DFT results

| crystal | space group | system | functional | remark | lowest optical phonon at the zone centre (negative if imaginary) [cm⁻¹] |
|---|---|---|---|---|---|
| orthorhombic KLaTi<sub>2</sub>O<sub>6</sub> | Amm2, no. 38 | - | GGA-PBE | - | 60.63 |
| trigonal HgCdSTe | P3m1, no. 156 | - | Stillinger-Weber (force field) | - | 60.08 |
| HfZrS<sub>4</sub> | - | sheet, +1.6% uniaxial strain along the shortest lattice vector | MACE-MPA-0 (machine-learned potential) | - | 49.44 |
| ReNa2Se4 | #189 | - | MACE-MPA-0 (machine-learned potential) | doubtful: it relaxed to a cell whose proportions differ from the given one's by over 8% | -49.71 |
| hexagonal Ga<sub>2</sub>TeSe | P-6m2, no. 187 | at 4 GPa | PET-OMat-S+D3(BJ) (machine-learned potential) | - | 31.17 |
| monoclinic Co<sub>3</sub>PdSiGe | Pm, no. 6 | - | SevenNet-0 (machine-learned potential) | - | 73.50 |
| rhombohedral Ge<sub>3</sub>Si | R-3m, no. 166 | (0001) in-plane biaxial strain of +1.5%, no out-of-plane cell relaxation | GFN1-xTB (tight binding) | - | 47.05 |
| rhombohedral ZrSiC<sub>2</sub> | R3m, no. 160 | (0001)-plane biaxial strain: +2.4% | GGA-PBEsol | - | 139.8 |